Task: estimate the GGA-PBEsol result for Ca2OsGaO6 (Fm-3m) (remark: not the ground state; without LO-TO splitting).
Answer: top zone-centre optical mode 888 cm^-1

Q: What does MACE-MPA-0 (machine-learned potential) give for orthorhombic AlW₇ (Cmmm) (remark: without LO-TO splitting)?
A: The top zone-centre optical mode is 301 cm^-1.